Simulation summary

Task: estimate the hybrid DFT (HSE06) result for the (101) surface of ordered Mg0.8Zn0.2In (P4/mmm, no. 123) (film 9.4 angstroms in thickness).
Answer: D(E) averaged from about 0.2 eV below to about 0.2 eV above E_F 0.315 states/eV per atom